Simulation summary

DFT (PBEsol) gives Sn6Se3S2 (C2/m) (remark: doubtful: the cell and its end members may not have kept one structure) a Sn6S5–Sn6Se5 mixing energy (C2/m endmembers as reference) of -3.611 meV/atom.